In experiments on undoped YN (Fm-3m), the band gap is 1.5 eV. Calculations on Cr substituting for Y in rock-salt YN in Fm-3m (1 in 16) with HISS yield a theoretical largest E_g near the Fermi energy of 1.620 eV, a theoretical HOMO-LUMO energy gap ΔE_HL of 1.620 eV, a net spin magnetisation per cell of 3 μB and a largest local spin magnetic moment μ_spin of 2.835 μB.